Formula	System	Theory	Remark	Result
(0001)-oriented β-Si3N4 with 6.0 NH2 and 6.0 NH surface species per nm²	band of the antisymmetric Si-O stretch of O bonded to C and Si (one mode per cell) at the reacting site after the step N-H* + SiPh(OMe)3 → N-SiPh(OMe)2* + MeOH, A_cell = 1.5 nm²	r²SCAN+rVV10	the product may have lower forms	avg. bond length (stretching bonds) 1.647 Å; Cartesian force constant of the bonded pair projected onto the bond axis 22.7 eV/Å²; proportion of the band due to the named motion 65 %
α-quartz SiO2(10-10) with 7.6 vicinal silanols per nm²	band of the O-H stretch of hydrogen-bonded OH bonded to Si (the higher in wavenumber of 2 such; one mode per cell) at the reacting site after the step O-H* + HfCl4 → O-HfCl3* + HCl, 1.3 nm² cell	r²SCAN+rVV10	the product may have lower forms	avg. bond length (stretching bonds) 0.973 Å; Cartesian force constant of the bonded pair projected onto the bond axis 43.6 eV/Å²; hydrogen-bonding distance r(H···O) 1.79 Å
amorphous InGaZnO4 slab bearing 6.9 OH per square nanometer of surface	band of the symmetric C-H stretch of CH3 bonded to Al (2 modes per cell) at the reacting site before the step O-H* + O-AlMe2* → (O)2AlMe* + CH4 (earlier: AlMe3 monomer binds at O-H and loses Me as CH4), A_cell = 1.2 nm²	GGA-PBEsol	one small patch, and a learned potential made the glass	avg. bond length (stretching bonds) 1.107 Å
pristine Ru(0001) slab	band of the antisymmetric N-C stretch of CH3 bonded to N (mixed with the rock of CH3 bonded to N; the lower in wavenumber of 2 such; 2 modes per cell) at the reacting site after the step Ta(NMe2)5 → Ta(NMe2)4* + NMe2*, A_cell = 1.0 nm²	rev-vdW-DF2	the product may have lower forms	avg. bond length (stretching bonds) 1.472 Å
pristine Rh(111) slab	band of the symmetric C-H stretch of CH2 bonded to C and Rh (mixed with the antisymmetric C-H stretch of CH3 bonded to C; symmetric C-H stretch of CH3 bonded to C; one mode per cell) at the reacting site after the step ZnEt2 → ZnEt* + Et*, A_cell = 1.0 nm²	rev-vdW-DF2	the product may have lower forms	avg. bond length (stretching bonds) 1.104 Å
hydroxylated m-HfO2(-111) (2.3 terminal OH and 2.3 μ-OH per nm²)	band of the C-H stretch of CH bonded to two C and Hf (10 modes per cell) at the reacting site after the step O-H* + HfCp2Cl2 → O-Hf(C5H5)2Cl* + HCl, A_cell = 1.3 nm²	GGA-PBEsol	the product may have lower forms	avg. bond length (stretching bonds) 1.092 Å
pristine Ir(111) slab	band of the symmetric C-H stretch of CH3 bonded to Si (3 modes per cell) at the reacting site after the step SiHMe3 → SiMe3* + H*, A_cell = 1.0 nm²	GGA-PBEsol	the product may have lower forms	avg. bond length (stretching bonds) 1.107 Å
hydroxyl-terminated α-Al2O3(0001) (15.3 μ-OH/nm²)	band of the O-H stretch of hydrogen-bonded OH bonded to two Al (the higher in wavenumber of 2 such; one mode per cell) at the reacting site after the step O-SiMe3* + AlMe3 → O-AlMe2* + SiMe4 (earlier: SiMe3(NMe2) binds at O-H and loses NMe2 as HNMe2), A_cell = 1.4 nm²	r²SCAN+rVV10	the product may have lower forms	avg. bond length (stretching bonds) 0.958 Å; Cartesian force constant of the bonded pair projected onto the bond axis 49.9 eV/Å²; hydrogen-bonding distance r(H···C) 2.14 Å